Simulation summary

triclinic F1 Se1 Te1 (space group P$\bar{1}$), sheet, N = 2 layers
functional: rVV10
mean distance to the nearest neighbour: 2.431 Å
height between the outermost atoms: 8.716 Å
mean spacing of the layers: 5.269 Å

tetragonal Ag2 Au9 Sn1 (space group P4/mmm), neutral silver vacancy defect, 24-site supercell
functional: r²SCAN+SOC
density of states within about 0.4 eV of the Fermi level: 0.350 states/eV per atom